Computed values

compound & symmetry & case & method & remark & result \\
\hline
α-alumina & R3̄c & silicon incorporated on the aluminum sublattice next to gallium incorporated on the aluminum sublattice, charge state -1 & DFT-r2SCAN & such values missed their lab check & initial-state O 1s binding-energy shift from the perfect crystal (mean over 3 atoms 1.6 Å from the defect's centre) -0.49 eV; initial-state O 1s binding-energy shift from the perfect crystal (mean over 3 atoms 2.7 Å from the defect's centre) -1.44 eV; initial-state O 1s binding-energy shift from the perfect crystal (mean over 3 atoms 3.0 Å from the defect's centre) -0.01 eV; initial-state O 1s binding-energy shift from the perfect crystal (mean over 2 atoms 4.3 Å from the defect's centre) -0.29 eV; initial-state O 1s binding-energy shift from the perfect crystal (mean over 3 atoms 4.6 Å from the defect's centre) -0.84 eV \\
gas-phase reaction Mo(N(CH3)2)4 + C6H5OH → Mo(OC6H5)(N(CH3)2)3 + HN(CH3)2 & - & second reactant: a molecular model of a phenolic hydroxyl; surface modeled: an oxidised carbon mask, or a resist & PW6B95-D3(BJ)//ωB97X-D3(BJ) & not checked against measurements & activation enthalpy at 298 K (from separated reactants, singlet path) -11.6 kJ/mol \\
hexagonal gallium nitride (GaN) & P6₃mc & decohesion at a (101̄0) layer of boron atoms substituting for gallium, B4 structure, planar density of boron atoms 1.51/nm², equivalent to 1 in 4 primitive cells of the plane, zero net cell charge, atomic layers 1.84 Å apart at the cleavage plane, each half ending in Ga and N & DFT-r2SCAN & - & rigid separation energy (rigidly separated, far apart) 4.827 J/m² \\
pre-reactive complex of the abstraction In(CH₃)₃ + O → In(CH₂)(CH₃)₂ + OH in the gas phase & - & multiplicity = 3 & PBE0-D3(BJ)//ωB97X-D3(BJ) & not checked against measurements & enthalpy at 298 K relative to the separated reactants -102.9 kJ/mol \\
amorphous ternary oxide containing indium and gallium in a mole ratio of 1 to 2 & - & O atom (neighbours Ga at 1.91 Å (which has 6 O), In at 2.09 Å (5 O), In at 2.23 Å (6 O)), undefected host, quenched structure no. 7, broadening width 1 eV, energies corrected to reproduce the experimental peak in ZnO & r2SCAN with half a core hole & such values missed their lab check; a learned potential made the glass & onset of the O K-edge absorption (where the cross-section reaches 0.25 Mb) 531.29 eV; centroid of the O K-edge absorption (over 528 to 548 eV) 538.92 eV; peak energy of the O K-edge absorption (1st of 3 peaks) 535.8 eV; peak energy of the O K-edge absorption (2nd of 3 peaks) 540.3 eV; peak energy of the O K-edge absorption (3rd of 3 peaks) 546.4 eV \\
amorphous ternary oxide containing indium and zinc in a mole ratio of 1 to 3 & - & O atom (neighbours Zn at 2.06 Å (which has 3 O), In at 2.12 Å (5 O), In at 2.17 Å (5 O), In at 2.33 Å (6 O); 2.72 Å from the defect) at an O vacancy (charge 0; the missing O was bonded to 1 In and 3 Zn; nearest metals Zn at 1.6 Å, Zn at 1.8 Å, Zn at 1.8 Å, In at 2.6 Å and Zn at 3.1 Å) & LAK ΔSCF on r2SCAN geometries & not checked against measurements; a learned potential made the glass & core-level O 1s binding-energy shift (relative to its element's mean in the defect-free film) -0.12 eV \\
cubic carbon (C) & Fd3̄m & substitutional germanium next to substitutional boron, charge 0, spin 1/2, about C3v symmetry, nucleus: C with 4 C at 1.53 to 1.55 Å, 2.29 Å from the atom with the most spin, mean of 3 alike & r2SCAN on HSE06 geometries & - & net spin on the atom (in its Voronoi cell) 0.043 electrons \\
HfO₂(1̄11) (monoclinic, clean surface) & - & N atom (bonded to H and 2 C, and to Hf of the surface) of intact adsorbed HNMe2, adsorbate coverage of 0.76 per nm² & PBEsol ΔSCF on r2SCAN+rVV10 geometries & not checked against measurements & core-level N 1s binding-energy shift (relative to N bonded to H and 2 C in gaseous HNMe2) 0.35 eV \\
Ca/Nb co-doped tetragonal ZrO₂ (P42/nmc) with 6.25% Ca and 12.5% Nb on the cation sites & - & stress-free, Zr₂₆Nb₄Ca₂O₆₄ SQS supercell, one configuration & DFT-PBEsol & the same calculation in r2SCAN+rVV10 missed its lab check; the cell is held, and may deform if free; linear only in small fields; functionals disagree widely & mean static permittivity (at fixed strain) 75.7; lowest principal static permittivity (at fixed strain) 21.4; middle principal static permittivity (at fixed strain) 92.5; highest principal static permittivity (at fixed strain) 113.1 \\
cubic silicon (Si) & Fd3̄m & Pt substituting for Si at the 90° Shockley partial, Burgers vector 1/6⟨112⟩, line along ⟨110⟩, glide plane (111), core structure: glide set, with the single-period reconstruction, one defect per 15.4 Å of line & HSE06 on r2SCAN geometries & the same calculation in r2SCAN missed its lab check & binding energy to the dislocation (positive if they attract, charge 0) 1.67 eV; binding energy to the dislocation (positive if they attract, charge -1) 1.66 eV \\
F-decorated N vacancy close to the interface of Si₃N₄ on Si(001) & - & 2.1 Å from interface 1 on the amorphous Si₃N₄ side & TASK & one site in one model; one charge is only metastable; includes a wider rearrangement of the stack; the same calculation in HSE06 missed its lab check & transition level above valence band of Si (-1/-2) 2.28 eV \\
hexagonal La2O3 & P-3m1 & N on O's site next to Si on La's site, charge +1, spin 1/2, on the O site with 6 La at a mean 2.73 Å, about Cs symmetry, nucleus: N with 5 La at 2.41 to 2.75 Å, part of the defect and with the most spin & PBEsol on HSE06 geometries & this charge is never the stable one & isotropic ¹⁴N hyperfine coupling a 15.7 MHz; axial ¹⁴N hyperfine coupling b (A∥ = a + 2b) 34.4 MHz; quadrupole coupling eQVzz/h of ¹⁴N 5.33 MHz; net spin on the atom (in its Voronoi cell) 0.833 electrons \\
amorphous ternary oxide containing gallium and zinc in a mole ratio of 1 to 5 & - & O atom (neighbours Zn at 1.93 Å (which has 4 O), Zn at 1.98 Å (4 O), Zn at 1.99 Å (3 O), Zn at 2.23 Å (4 O); 3.94 Å from the defect) at an O vacancy (charge +2; the missing O was bonded to 4 Zn; nearest metals Zn at 2.0 Å, Zn at 2.2 Å, Zn at 2.6 Å, Zn at 2.9 Å and Zn at 3.3 Å), broadening of 1 eV, energy axis shifted so the ZnO peak matches experiment & r2SCAN with half a core hole & not checked against measurements; a learned potential made the glass & peak cross-section of the O K-edge absorption (1st of 3 peaks) 1.14 Mb; peak cross-section of the O K-edge absorption (2nd of 3 peaks) 0.81 Mb; peak cross-section of the O K-edge absorption (3rd of 3 peaks) 0.62 Mb \\
amorphous InGaZnO4 (cooled at 3 K/ps) & - & O atom (bonded to 2 In, 1 Ga and 1 Zn; 3.40 Å from the defect) at interstitial H (charge +1; as a hydroxyl; nearest metals Zn at 2.3 Å, Zn at 2.4 Å, Zn at 2.5 Å, Ga at 2.6 Å and In at 2.9 Å) & DFT-r2SCAN & such values missed their lab check; a learned potential made the glass; includes a lasting rearrangement of the glass & quadrupole coupling C_Q of ¹⁷O 1.81 MHz; field-gradient asymmetry η 0.87 \\
splitting of surface-bound SiClOCH₃ into surface-bound CH₃O and SiCl on the Si-terminated (210) face of HfSi (b shortest, a longest) & - & - & harmonic transition-state theory on r2SCAN+rVV10//rev-vdW-DF2 & the same calculation in rev-vdW-DF2 missed its lab check on barriers & log10 of the forward rate constant in s⁻¹ (200 °C) 7.4; log10 of the forward rate constant in s⁻¹ (300 °C) 8.4; log10 of the forward rate constant in s⁻¹ (400 °C) 9.1; log10 of the backward rate constant in s⁻¹ (300 °C, per site at unit coverages) 8.1 \\
gaseous InMe2I & - & name: iododimethylindium & binary-encounter-Bethe (BEB) theory on G0W0 levels//ωB97X-D3(BJ) & not checked against measurements & total electron-impact ionization cross section at 70 eV 16.6 Å²; total electron-impact ionization cross section at 100 eV 15.7 Å²; total electron-impact ionization cross section at 200 eV 12.1 Å²; total electron-impact ionization cross section at 500 eV 7.07 Å²; total electron-impact ionization cross section at 1000 eV 4.29 Å² \\
uncovered (0001) face of ruthenium & - & band of the symmetric Co-C stretch of CH bonded to two C and Co (one mode per cell) at the reacting site after the step CoCp(CO)2 → Co(C5H5)(CO)* + CO*, cell area 1.0 nm² & rev-vdW-DF2 & the product may have lower forms & mean length of the stretching bonds 2.074 Å \\
CH₂C(C)CH/D0_23-ZrAl₃(110) (Al-terminated) & - & - & r2SCAN+rVV10//rev-vdW-DF2 & the same calculation in rev-vdW-DF2 missed its lab check & formation energy (against CH4(g) and H2(g)) 5.06 eV \\
clean β-Ga₂O₃(010) surface & - & C atom (in C4H12N2Si; bonded to 3 H and N; C-N 1.49 Å; one of 3 alike) of reacted SiH(NMe2)3 (split into C4H12N2Si (on Ga and O), H (on Ga) and C2H6N (on Ga)), adsorbate coverage of 0.73 per nm² & PBEsol ΔSCF on r2SCAN+rVV10 geometries & its lab check passed, but had no case like this; the surface is metastable, as it has a lower form; other products may be lower & core-level C 1s binding energy (from the vacuum level of the adsorbate-free surface, calibrated to one measured line) 291.37 eV \\
clean RuAl(110) surface & - & ordered monolayer of the phosphonic acid C11H23O3P (R-PO(OH)2 → RPO3H* + ½ H2, R = undec-10-enyl), molecular coverage 3.99 nm⁻², 1 per periodic cell & optB88-vdW on rev-vdW-DF2 geometries & this kind of calculation missed its lab check; r2SCAN+rVV10's magnetism here may be an artefact; such changes were mostly too negative; noisy by about 0.05 eV & change in work function on coating -0.79 eV \\
breaking of the Si-N bond in a cluster model of SiCN, SiF₃-N(CH₃)₂, on reaction with HF in the aqueous phase & - & plus 3 explicit H2O, etchant conc. 1 M, proceeding associatively & ωB97M-V/SMD//B3LYP-D4 & this method missed its lab check; no saddle was found, so a constrained structure stands in for it & Gibbs energy of the fourth transition state relative to the separated reactants (Si-N breaks, 25 °C) -22.1 kJ/mol \\
amorphous In-Ga-Zn oxide (In:Ga:Zn = 1:4:1) & - & O atom (bonded to 1 In and 2 Ga at 1.85 to 2.12 Å), defect-free, quenched sample 3 & r2SCAN with semicore states & such values missed their lab check; a learned potential made the glass & quadrupole coupling C_Q of ¹⁷O 5.61 MHz \\
gas-phase pre-insertion complex of SiCl(CH₃)₃ and GeH₂ leading to CH₃GeH₂SiCl(CH₃)CH₃ & - & multiplicity: singlet & ωB97X-D3(BJ) & - & Si-C distance (bond that the reaction breaks) 1.85 Å; Si-C Mayer bond order (bond that the reaction breaks) 1.18; Si-Ge distance (bond that the reaction forms) 3.84 Å; Si-Ge Mayer bond order (bond that the reaction forms) 0.03; Ge-C distance (bond that the reaction forms) 3.99 Å; Ge-C Mayer bond order (bond that the reaction forms) 0.00 \\
amorphous InGaZn₄O₇ with an amorphous Al₂O₃ overlayer & - & Zn atom (bonded to 3 O at 1.97 to 2.08 Å and 1 Zn at 2.51 Å; 1.7 Å from the defect's centre; 2.2 Å into the amorphous InGaZn4O7 from the interface) at an O vacancy (charge 0; 1.4 Å into the amorphous InGaZn4O7 from the interface) in a stack & PBEsol ΔSCF on HSE06 geometries & atoms' shifts narrowly missed their lab check; one small model of the interface & core-level Zn 2p binding-energy shift (relative to the same atom without the defect) 0.03 eV; initial-state part of the Zn 2p shift (relative to the same atom without the defect) 0.64 eV; final-state (screening) part of the Zn 2p shift (relative to the same atom without the defect) -0.61 eV \\